{"formula": "Ag2ZnSiSe3S", "sg": "No. 31", "xc": "SCAN", "remark": "doubtful: it includes the strain energy of another functional's geometry", "excess enthalpy over a mechanical mixture of Pmn21 Ag2ZnSiS4 and Pmn21 Ag2ZnSiSe4 [meV/atom]": -3.938}